Simulation summary

cubic Au2ZnGe [Fm-3m] by GGA-PBEsol -> cell volume per atom 16.7 Å³ per atom
tetragonal MgY2Cd [P4mm] by N12 -> cell volume per atom 26.3 Å³ per atom